Calculated properties

Q: What does WC give for CdHg3Zn3Te7 (R3m)?
A: The calculated energy gap between occupied and unoccupied states is 0.000 eV.

Q: What does PBE0 give for Sc3PdAg3O8 (C2/m)?
A: The calculated widest band gap in the vicinity of the Fermi level is 2.967 eV and the calculated energy gap between occupied and unoccupied states is 2.967 eV.

Q: What does HSE06 give for Zn_Ca in calcium metagermanate perovskite (Pnma) (12.5% Zn)?
A: The calculated widest band gap in the vicinity of the Fermi level is 3.936 eV and the calculated energy gap between occupied and unoccupied states is 3.936 eV.

Task: estimate the r2SCAN result for B_Si in TiOsRuSi (F-43m) (1 in 8).
Answer: a-axis length 5.970 Å, ⟨dNN⟩ (dopant site, 8-fold coordination) 2.565 Å and ΔV_atom/V_atom -0.956 %

Task: estimate the HSE06 result for InGa3N2Sb2 (R3m) (remark: doubtful: it includes the strain energy of another functional's geometry).
Answer: formation enthalpy 0.21 eV/atom

Task: estimate the LDA result for Ni_Fe in NbFeB4 (P6/mmm) (1 in 4).
Answer: density of states N(E) averaged over approximately EF ± 0.4 eV 0.341 states/eV per atom

Task: estimate the GLLB-SC result for a 2D form of Ga2SnI6 (R3) (1 layer) (remark: doubtful).
Answer: effective mass of electrons 0.76 m_0

Task: estimate the HSE06 result for Se substituting for O in Hf2O (Pnnm) (1 in 8).
Answer: density of states N(E) averaged over approximately EF ± 0.4 eV 0.243 states/eV per atom

Q: What does PBEsol give for a neutral P-on-Ir antisite (4-fold site) in LaIr2GeP (P4/nmm) (30-atom cell, from the pure elements)?
A: The ΔEf is 1.05 eV.

Q: What does HSE06 give for neutral Va_Te (next to 4 Cd) in Cd3Hg2Se2Te3 (Cm) (30-atom cell, from the pure elements) (remark: doubtful: it includes the strain energy of another functional's geometry)?
A: The ΔEf is 2.90 eV.

Q: What does AM05 give for Cu2SiSeTe2 (Cmc21)?
A: The calculated E_gap is 0.36 eV.

Q: What does r2SCAN+SOC give for Sc2Ir6B(111) surface (Fm-3m) (13.8 Å film)?
A: The calculated E_gap is 0.00 eV.

Task: estimate the BEEF-vdW result for Ta4PtNi(101) surface (P4/mcc) (5.9 Å film).
Answer: work function φ 4.48 eV

Task: estimate the HSE06 result for Ba2SH2 (P-3m1).
Answer: volume 25.7 Å³/atom

Q: What does r2SCAN+SOC give for Ga2Al3PAs4 (Imm2)?
A: The effective mass of electrons is 0.18 m_0.

Task: estimate the PBEsol result for As_S (site 3 of 4) in Pb4Sn3S4Se3 (Cm) (1 in 12) (remark: doubtful).
Answer: substitutional energy 1.49 eV